{"formula": "cesium bifluoride", "case": "(100) thin film, about 9 Å thick (on the ordered crystal's own axes), with Cl for the outermost F", "xc": "PBEsol", "geometric thickness (center to center of the outermost atoms) [Å]": 8.698, "nearest-neighbour separation between a substitutional atom and the host film [Å]": 1.624}
{"formula": "BiSbTe3", "case": "neutral tellurium-on-bismuth antisite (Te_Bi) in a sheet, 35-atom cell", "xc": "PBE", "geometric thickness (center to center of the outermost atoms) [Å]": 7.509, "average displacement of first-nearest-neighbor atoms away from the defect site [Å]": -0.077, "largest atomic shift in the host crystal [Å]": 0.128}
{"formula": "Li2ReCl6", "case": "neutral rhenium-on-lithium antisite (Re_Li) in a sheet, 36-atom cell", "xc": "PBE", "geometric thickness (center to center of the outermost atoms) [Å]": 2.791, "average displacement of first-nearest-neighbor atoms away from the defect site [Å]": -0.134, "largest atomic shift in the host crystal [Å]": 0.214}
{"formula": "ordered Zr0.5Ti0.5Te2", "case": "niobium-for-zirconium substitution (Nb_Zr) in a sheet, 25% Nb", "xc": "PBEsol", "geometric thickness (center to center of the outermost atoms) [Å]": 3.656, "average nearest-neighbor distance at the 6-coordinate dopant site [Å]": 2.793, "relative change in area per atom [%]": -2.300}
{"formula": "rhodium(III) sulfide", "case": "(0001) thin film, about 8 Å thick", "xc": "PBE", "remark": "doubtful", "geometric thickness (center to center of the outermost atoms) [Å]": 6.593}
{"formula": "indium monosulfide", "case": "germanium-for-indium substitution (Ge_In) in a sheet, 12.5% Ge", "xc": "PBEsol", "geometric thickness (center to center of the outermost atoms) [Å]": 5.191, "average nearest-neighbor distance at the 4-coordinate dopant site [Å]": 2.508, "relative change in area per atom [%]": -0.102}
{"formula": "WSeTe", "case": "niobium-for-tungsten substitution (Nb_W) in a sheet, 8.33% Nb", "xc": "PBE", "geometric thickness (center to center of the outermost atoms) [Å]": 3.533, "average nearest-neighbor distance at the 6-coordinate dopant site [Å]": 2.687, "relative change in area per atom [%]": 0.560}
{"formula": "GeAsSe", "case": "neutral As vacancy in a sheet, 24-atom cell", "xc": "PBEsol", "geometric thickness (center to center of the outermost atoms) [Å]": 3.715, "average displacement of first-nearest-neighbor atoms away from the defect site [Å]": -0.037, "largest atomic shift in the host crystal [Å]": 0.829}